Simulation summary

Task: estimate the transition-state theory on r²SCAN+rVV10 result for the reaction O-H* + Ru(EtCp)2 → O-Ru(EtCp)* + EtCpH (Ru(EtCp)2 = bis(ethylcyclopentadienyl)ruthenium) at a full inhibitor layer of butanoic acid (bound by nPrCOOH + OH* → C4H7O2* + H2O; 0.7 per nm²) on methylated amorphous SiO2 (a model of SiOCH), with 2.8 Si-CH3 and 1.4 OH per nm² (1.45 nm² cell, gas at 10 Pa) (remark: not checked against measurements; one patch of a glass that a learned potential made; the slab may have a lower form; with estimated vibrations).
Answer: log10 of the rate constant of desorption of the gaseous product in s⁻¹ (250 °C) 5.7 and log10 of the reaction probability per collision (250 °C) -23.9